Computed values

Calculations on HfSi2N4 [P21/m] with GGA-PBEsol (remark: doubtful) yield a harmonic mean of the directional hole effective masses of 1.561 m0.
With GGA-PBE, we obtain for Pt2Pd2GeSi3 [Pm, No. 6] (remark: doubtful: it includes the strain energy of another functional's geometry) a ΔH_f of -0.55 eV per atom.